Q: What does HISS give for a (001) thin film of Fe3Co4 (~10 Å slab cut parallel to {100} of the cubic parent structure, with Pd occupying the outermost Co sites)?
A: The work function is 4.9 eV.

Task: estimate the DFT-LDA result for orthorhombic Hf2TiNi4Ge4 [Immm].
Answer: DOS near EF (about ±0.4 eV) 0.468 states/eV per atom

Task: estimate the r2SCAN+D3(BJ) result for a neutral Li interstitial in Ca4Bi6O13 [Amm2] (46-atom cell, from the pure elements) (remark: doubtful).
Answer: defect formation energy -0.4 eV

Task: estimate the PBEsol+SOC result for the (10-11) surface of Ti7Co6 [R-3m] (4.2 Å film).
Answer: DOS near EF (about ±0.2 eV) 1.376 states/eV per atom, largest on-site spin moment 0.805 Bohr magnetons and largest orbital moment magnitude on any atom 0.065 Bohr magnetons